With PBEsol, we obtain for antifluorite Mg2C (remark: without LO-TO splitting) a highest zone-center phonon frequency of 405 cm-1.
Calculations on Ba2LaS3 [P-3m1] (on the lattice of Ca2LaS3) with PBEsol (remark: without LO-TO splitting) yield a highest zone-center phonon frequency of 313 cm-1.
With HSE06+D3, we obtain for orthorhombic Cl3F [Cmc2_1] (at 8 GPa) (remark: without LO-TO splitting) a highest zone-center phonon frequency of 595 cm-1.
Calculations on In2N [P63mc] with PBEsol (remark: without LO-TO splitting) yield a highest zone-center phonon frequency of 284 cm-1.
With PET-OMat-S (machine-learned potential), we obtain for hexagonal InTlThF6 [P-6] (under biaxial strain of +3% in the (0001) plane, other dimensions fixed) (remark: without LO-TO splitting) a highest zone-center phonon frequency of 411 cm-1.
With PET-OMAD-S+D3(BJ) (machine-learned potential), we obtain for orthorhombic CSe2 [Cmce] (at 6 GPa) (remark: doubtful: it relaxed to a cell whose proportions differ from the given one's by over 8%; without LO-TO splitting) a highest zone-center phonon frequency of 1254 cm-1.
Calculations on stannite-type SnMnCu2S4 (under biaxial strain of +0.5% in the (110) plane) with PBEsol (remark: without LO-TO splitting) yield a highest zone-center phonon frequency of 327 cm-1.
With PET-OMat-S (machine-learned potential), we obtain for Ga2S2Se [Cc] (-1% biaxial strain in the (001) plane) (remark: without LO-TO splitting) a highest zone-center phonon frequency of 379 cm-1.